| Compound | Space group | Case | Theory | Remark | Result | expt. |
|---|---|---|---|---|---|---|
| MoReSe2S2 | - | sheet | DFT (LDA) | - | density of states within about 0.4 eV of the Fermi level 0.393 states/eV per atom | - |
| WMoSi4 | C2/m | - | WC | - | density of states within about 0.2 eV of the Fermi level 0.090 states/eV per atom | - |
| Cd5HgS3Se3 | Pm | - | revPBE+D3(BJ) | - | mean electron mass 0.08 electron masses | - |
| YP | Fm-3m | (001) surface, 11.2 Å film | DFT-PBE | doubtful: it includes the strain energy of another functional's geometry | surface energy 0.7 J/m² | - |
| In3GaP4 | Amm2 | Ti substituting for In (site 2 of 2), 1 in 12 | DFT-PBEsol | - | lattice constant a 4.067 Å; lattice constant b 8.169 Å; lattice constant c 11.47 Å; mean distance from the doped site to its 4 nearest neighbours 2.395 Å; change in volume per atom -0.859 % | - |
| NaBaP | P-62m | (10-10) slab, 13.6 Å thick film | HSE06@PBE | - | calculated band gap 1.2 eV | - |
| diamond-cubic Ge | Fd-3m | P substituting for Ge, 1 in 32 | DFT (LDA) | doubtful: it includes the strain energy of another functional's geometry | substitution energy 0.7 eV | - |
| VCoNiSi3 | R3m | neutral missing vanadium atom (Va_{V}) (4-fold site), 36-site supercell, all Δμ = 0 relative to the elemental phases | DFT (LDA) | doubtful: it includes the strain energy of another functional's geometry | defect formation energy 1.9 eV | - |
| Pb4SnTeS4 | Cm | - | MACE-MPA-0 (machine-learned potential) | - | highest zone-centre vibration of the computed cell 212.0 cm⁻¹; energy of mixing from Pb4SnTe5 and Pb4SnS5 in the C2/m structure 15.44 meV/atom | - |
| hexagonal GST-124 | R-3m | (10-11) slab, 7.5 Å thick film | DFT-r2SCAN | - | calculated band gap 0.0 eV | - |
| Zr3CN2 | P-1 | - | DFT-PBE | - | density of states within about 0.4 eV of the Fermi level 0.286 states/eV per atom | - |
| ZnAuGe2 | Pmn21 | (100) surface, 8.0 Å film | DFT-PBE | - | work function 4.6 eV | - |
| SrHfSbBi | R3m | (11-20) surface, 4.3 Å film | optB88-vdW | - | electron affinity 3.5 eV | - |
| alpha-SnS | Pnma | (010) surface, 10.1 Å film | DFT-PBEsol | doubtful: this method may have relaxed the cell to another structure than the given one | electron affinity 4.2 eV | SnS (Pnma): electron affinity = 3.65 eV (single crystal, 300 K, XPS and IPES) |
| SnGe3O8 | Immm | neutral Ge vacancy (site 2 of 2), 36-atom cell, from the pure elements | DFT-PBEsol | - | defect formation energy 11.8 eV | - |
| zinc-blende ZnTe | - | - | DFT-r2SCAN | - | mean electronic relative permittivity 7.850 | electronic permittivity = 7.28 (300 K) |
| CuPt-type InGaAs2 | - | neutral As-on-Ga antisite (As_{Ga}), 28-site supercell, all Δμ = 0 relative to the elemental phases | SevenNet-0 (machine-learned potential) | - | defect formation energy 1.2 eV | - |
| fluorite-type cobalt disilicide | Fm-3m | (111) slab, 9.3 Å thick film | DFT-PBE | - | mean distance to the nearest neighbour 2.312 Å; distance between the film's outermost nuclei 7.665 Å; shortest distance between two atoms 2.296 Å | - |
| CoNiCu2Al6 | P3m1 | Cd dopant on a Cu site (Cd_{Cu}) (next to 8 Al and 3 Co), 1 in every 6 substituted | DFT-PBEsol | - | density of states within about 0.4 eV of the Fermi level 0.220 states/eV per atom | - |
| GaAlS3 | P-1 | - | HSE06@PBE | - | calculated widest gap near the Fermi level 2.443 eV; calculated gap between filled and empty levels 2.443 eV | - |
| HfWO4 | Pc | - | SevenNet-0 (machine-learned potential) | - | volume 12 Å³ per atom | - |
| tantalum monoarsenide | I41md | (100) slab, 8.7 Å thick film | DFT-PBE | - | mean distance to the nearest neighbour 2.582 Å; distance between the film's outermost nuclei 7.168 Å; shortest distance between two atoms 2.446 Å | - |
| Sr3LaSi8 | R32 | Ga substituting for Si (site 1 of 2), 1 in 16 | DFT-PBE | - | density of states within about 0.4 eV of the Fermi level 0.309 states/eV per atom | - |
| alpha-PtO2 | P-3m1 | sheet, 1 layer | HSE06@PBE | - | ionization potential 8.1 eV | - |